Computed values

Co(iPr-amd)2 adsorbed on Co/Si-terminated CoSi(100) precovered with 0.6 iPr-amd per nm², 1.56 nm² cell, iPr-amd: N,N'-diisopropylacetamidinate by rev-vdW-DF2 (remark: this method missed its lab check on clean surfaces; an adsorbed state may be short-lived; close to its periodic image, so may depend on the cell's size) → change in adsorption energy from the clean surface (positive if weaker) 1.45 eV
Sc(MeCp)3 adsorbed on Al/Sc-terminated Al3Sc(111) precovered with 6.9 CH3 per nm², 2.03 nm² cell by optB88-vdW//rev-vdW-DF2 (remark: the same calculation in rev-vdW-DF2 missed its lab check on clean surfaces; it binds differently on the clean surface) → change in adsorption energy from the clean surface (positive if weaker) 0.90 eV
(CH3)2NNH2 adsorbed on Ru(0001) precovered with 1.3 hfac per nm², 1.59 nm² cell, hfac: hexafluoroacetylacetonate by optB88-vdW//rev-vdW-DF2 (remark: the same calculation in rev-vdW-DF2 missed its lab check on clean surfaces; the clean surface's cell may differ in width) → change in adsorption energy from the clean surface (positive if weaker) -0.72 eV
C$_2$H$_5$* on PhEt-covered Mo(110) (1.7 PhEt nm⁻²), 1.75 nm² cell, PhEt: ethylbenzene by RPBE//rev-vdW-DF2 (remark: the same calculation in rev-vdW-DF2 missed its lab check on clean surfaces; the search may have missed a lower arrangement of the layer; the clean surface's cell may differ in width) → change in adsorption energy from the clean surface (positive if weaker) 0.28 eV
SiH2I adsorbed on Si-terminated NbSi2(10-12) precovered with 13.7 Si per nm², 1.53 nm² cell by rev-vdW-DF2 (remark: this method missed its lab check on clean surfaces; a bond is so stretched that an adsorbate may be little more than its pieces; the layer has a lower arrangement that the search missed; the clean surface was searched harder than the layer) → change in adsorption energy from the clean surface (positive if weaker) 0.45 eV
Si$_3$H$_8$ on TaSi$_2$(10$\bar{1}$2) with Si termination and an F precoverage of 15.7 per nm², A = 1.53 nm² by optB88-vdW//rev-vdW-DF2 (remark: the same calculation in rev-vdW-DF2 missed its lab check on clean surfaces; the surface itself rearranges; the layer rearranges into a lower form than its reference; an adsorbed state may be short-lived; it may split as it lands; the layer has a lower arrangement that the search missed; the search may have missed a lower arrangement of the layer; may include a further rebuilding of the surface; the clean surface was searched harder than the layer; it binds differently on the clean surface) → change in adsorption energy from the clean surface (positive if weaker) 0.38 eV
Ru(EtCp)2 adsorbed on Al-terminated RuAl(100) precovered with 13.6 H per nm², A = 1.61 nm² by rev-vdW-DF2 (remark: this method missed its lab check on clean surfaces; it binds differently on the clean surface) → change in adsorption energy from the clean surface (positive if weaker) -0.87 eV
chd adsorbed on Ir(111) precovered with 1.9 (Cp) per nm², 1.61 nm² cell, chd: 1,3-cyclohexadiene by optB88-vdW//rev-vdW-DF2 (remark: the same calculation in rev-vdW-DF2 missed its lab check on clean surfaces; the layer has a lower arrangement that the search missed; the clean surface's cell may differ in width) → change in adsorption energy from the clean surface (positive if weaker) 0.32 eV
CH$_3$CHOH adsorbed on Rh(111) precovered with 1.3 hfac per nm², 1.57 nm² cell, hfac: hexafluoroacetylacetonate by optB88-vdW//rev-vdW-DF2 (remark: the same calculation in rev-vdW-DF2 missed its lab check on clean surfaces; the clean surface's cell may differ in width) → change in adsorption energy from the clean surface (positive if weaker) -0.36 eV
Al(CH3)3 adsorbed on Al-terminated θ-CuAl2(001) precovered with 3.8 (Cp) per nm², 1.83 nm² cell by r2SCAN+rVV10//rev-vdW-DF2 (remark: the same calculation in rev-vdW-DF2 missed its lab check on clean surfaces; the surface itself rearranges; the search may have missed a lower arrangement of the layer; the clean surface's cell may differ in width; it binds differently on the clean surface) → change in adsorption energy from the clean surface (positive if weaker) 0.20 eV
HI* on Si-terminated tetragonal WSi$_2$(112) with I* preadsorbed at 6.4 nm⁻², A = 1.24 nm² by optB88-vdW//rev-vdW-DF2 (remark: the same calculation in rev-vdW-DF2 missed its lab check on clean surfaces; the surface itself rearranges; an adsorbed state may be short-lived) → change in adsorption energy from the clean surface (positive if weaker) 0.02 eV
SiH3CH3 adsorbed on Si-terminated IrSi(011) (axes b < a < c) precovered with 4.4 PF3 per nm², A = 1.57 nm² by RPBE//rev-vdW-DF2 (remark: the same calculation in rev-vdW-DF2 missed its lab check on clean surfaces; it may split as it lands) → change in adsorption energy from the clean surface (positive if weaker) 0.01 eV
PF$_3$ adsorbed on Ni-terminated δ-Ni$_2$Si(100) (axes b < a < c) precovered with 15.3 Si per nm², A = 1.05 nm² by RPBE//rev-vdW-DF2 (remark: the same calculation in rev-vdW-DF2 missed its lab check on clean surfaces; it binds differently on the clean surface) → change in adsorption energy from the clean surface (positive if weaker) 1.33 eV
SiH$_3$/CoSi$_2$(111) (Si-terminated) with 2.7 Cp/nm² preadsorbed, A = 1.49 nm² by rev-vdW-DF2 (remark: this method missed its lab check on clean surfaces; the search may have missed a lower arrangement of the layer; the clean surface's cell may differ in width) → change in adsorption energy from the clean surface (positive if weaker) 0.32 eV
adsorbed MoF$_5$ on the Si-terminated (110) surface of Mo$_3$Si at a preadsorbed Si coverage of 17.7 atoms nm⁻², A = 1.35 nm² by rev-vdW-DF2 (remark: this method missed its lab check on clean surfaces; the surface itself rearranges; an adsorbed state may be short-lived; the search may have missed a lower arrangement of the layer) → change in adsorption energy from the clean surface (positive if weaker) 0.88 eV
SiH3CH3 adsorbed on Si-terminated C54-TiSi2(111) precovered with 5.9 I per nm², 1.36 nm² cell by r2SCAN+rVV10//rev-vdW-DF2 (remark: the same calculation in rev-vdW-DF2 missed its lab check on clean surfaces; the layer has a lower arrangement that the search missed; it binds differently on the clean surface) → change in adsorption energy from the clean surface (positive if weaker) 0.17 eV